Computed values

When a substitutional Rh impurity at the Si site (RhSi) in 4H-SiC (4H polytype, charge -1, spin 1, on the hexagonal site of Si, about Cs symmetry, nucleus: C with 3 Si at 1.83 to 1.84 Å and 1 Rh at 2.06 Å, 2.06 Å from the atom with the most spin) is calculated with r2SCAN on HSE06 geometries (remark: the ground state is unsure), the net spin within the atom's Voronoi cell is 0.193 electrons.
When a substitutional Mn impurity at the Hf site (MnHf) in hafnium zirconium oxide HfZrO4 in Pc (polar orthorhombic phase, Hf and Zr in alternate (001) planes, charge -1, spin 2, about C1 symmetry, nucleus: Hf with 7 O at 2.04 to 2.28 Å, 3.69 Å from the atom with the most spin, mean of 2 alike) is calculated with DD-PBE0 on HSE06 geometries, the net spin within the atom's Voronoi cell is 0.003 electrons.
We ran DD-PBE0 on HSE06 geometries on a substitutional Co impurity at the Zr site (CoZr) in monoclinic ZrO2 in P21/c (charge -1, spin 2, about C1 symmetry, nucleus: Zr with 7 O at 2.05 to 2.29 Å, 3.82 Å from the atom with the most spin) and found that its net spin within the atom's Voronoi cell is 0.011 electrons.
We ran DD-PBE0 on HSE06 geometries on the complex formed by a substitutional Nb impurity at the Hf site and a substitutional Si impurity at the Hf site (NbHf–SiHf) in monoclinic HfO2 (charge -2, spin 1/2, about C1 symmetry, nucleus: Hf with 7 O at 2.04 to 2.23 Å, 5.21 Å from the atom with the most spin) (remark: may be spin-contaminated) and found that its net spin within the atom's Voronoi cell is -0.009 electrons.
We ran r2SCAN on HSE06 geometries on a substitutional Pt atom (PtGe) in diamond-cubic Ge in Fd-3m (at the measured lattice, charge -1, spin 1/2, about Cs symmetry, nucleus: Ge with 1 Pt at 2.39 Å and 3 Ge at 2.44 to 2.49 Å, 2.39 Å from the atom with the most spin, mean of 2 alike) (remark: sensitive to the k-mesh) and found that its net spin within the atom's Voronoi cell is 0.112 electrons.
We ran DFT-HSE06 on O on P's site next to a vacancy of Ga in zinc-blende GaP in F-43m (charge 0, spin 1, about C3v symmetry, nucleus: Ga with 4 P at 2.34 to 2.37 Å, 2.34 Å from the atom with the most spin, mean of 3 alike) and found that its net spin within the atom's Voronoi cell is 0.005 electrons, its N_s↑ − N_s↓ in the atom's PAW sphere is -0.003 electrons, its p-projected spin magnetization within the atom's PAW sphere is -0.003 electrons and its N_d↑ − N_d↓ in the atom's PAW sphere is 0.007 electrons.
When In on Si's site next to interstitial Ni in diamond cubic Si in Fd-3m (charge 0, spin 1/2, about Cs symmetry, nucleus: Si with 4 Si at 2.33 to 2.45 Å and 1 Ni at 2.37 Å, 2.37 Å from the atom with the most spin, mean of 2 alike) is calculated with DFT-HSE06, the net spin within the atom's Voronoi cell is -0.003 electrons, the N_s↑ − N_s↓ in the atom's PAW sphere is -0.002 electrons, the p-projected spin magnetization within the atom's PAW sphere is -0.005 electrons and the N_d↑ − N_d↓ in the atom's PAW sphere is 0.003 electrons.
We ran DD-PBE0 on HSE06 geometries on Ga on Al's site next to interstitial Cu in α-Al2O3 in R-3c (charge 0, spin 1/2, about C3 symmetry, nucleus: Al with 6 O at 1.84 to 1.99 Å, 3.35 Å from the atom with the most spin, mean of 3 alike) (remark: this charge is never the stable one) and found that its net spin within the atom's Voronoi cell is 0.001 electrons.
When the complex formed by a substitutional S impurity at the O site and F at an interstitial site (S_O–F_i) in alpha-quartz SiO2 in P3221 (charge 0, spin 1/2, about C1 symmetry, nucleus: Si with 3 O at 1.60 to 1.61 Å and 1 S at 2.09 Å, 2.09 Å from the atom with the most spin) is calculated with DFT-HSE06, the net spin within the atom's Voronoi cell is 0.009 electrons, the N_s↑ − N_s↓ in the atom's PAW sphere is -0.003 electrons, the p-projected spin magnetization within the atom's PAW sphere is -0.005 electrons and the N_d↑ − N_d↓ in the atom's PAW sphere is 0.002 electrons.
When the complex formed by a substitutional N impurity at the As site and a substitutional Sn impurity at the Ga site (NAs–SnGa) in cubic GaAs (charge 0, spin 1/2, about C3v symmetry, nucleus: Sn with 1 N at 2.37 Å and 3 As at 2.67 to 2.68 Å, part of the defect, 2.37 Å from the atom with the most spin) is calculated with r2SCAN on HSE06 geometries (remark: a mean over unlike nuclei or directions), the net spin within the atom's Voronoi cell is 0.189 electrons.
When C on N's site next to N on O's site in Si2N2O in Cmc21 (charge +1, spin 1/2, about C1 symmetry, nucleus: Si with 4 N at 1.69 to 1.87 Å, 1.87 Å from the atom with the most spin) is calculated with PBEsol on HSE06 geometries, the net spin within the atom's Voronoi cell is 0.006 electrons.
We ran DD-PBE0 on HSE06 geometries on a substitutional Au impurity at the In site (AuIn) in zinc-blende InP (charge +1, spin 3/2, about Td symmetry, nucleus: P with 4 In at 2.56 to 2.57 Å, 6.42 Å from the atom with the most spin, mean of 12 alike) (remark: the ground state is unsure) and found that its net spin within the atom's Voronoi cell is 0.038 electrons.
We ran PBEsol on HSE06 geometries on the complex formed by a substitutional B impurity at the Si site and antisite Si on the Hf sublattice (BSi–SiHf) in hafnon (HfSiO4) (charge -2, spin 1/2, about Cs symmetry, nucleus: Hf with 8 O at 2.10 to 2.32 Å, 3.34 Å from the atom with the most spin, mean of 2 alike) and found that its net spin within the atom's Voronoi cell is 0.004 electrons.
We ran r2SCAN on HSE06 geometries on the complex formed by a substitutional Hf impurity at the Si site and a substitutional P impurity at the Si site (HfSi–PSi) in beta-Si3N4 in P63/m (charge 0, spin 1/2, about C1 symmetry, nucleus: Hf with 5 N at 1.99 to 2.71 Å, part of the defect and with the most spin) (remark: this charge is never the stable one) and found that its net spin within the atom's Voronoi cell is 0.363 electrons.